Calculated properties

| crystal | space group | functional | E_f [eV atom⁻¹] |
|---|---|---|---|
| LiCu2PSe4 | #82 | PBEsol | -0.32 |
| Zr15WO9N16 | #146 | r²SCAN | -2.31 |
| Ti2Ge2F15 | #143 | r2SCAN+U+rVV10 | -3.02 |
| ZrGa4 | Cmmm | r²SCAN | -0.32 |
| Mg15ZrTi16O48 | #146 | r²SCAN | -3.22 |
| AgHgRu2O7 | Imma | r²SCAN | -0.80 |
| LiLu2AgO4 | #164 | r2SCAN+rVV10 | -2.81 |
| LaTh2ON3 | Pnma | r2SCAN+rVV10 | -2.25 |
| YSc3Se6 | #146 | r2SCAN+rVV10 | -1.98 |
| CuInSi4P4 | #1 | r²SCAN | -0.22 |
| Zr2CN | #166 | r²SCAN | -1.53 |
| Ba26LuO26N | #225 | r2SCAN0 | -2.70 |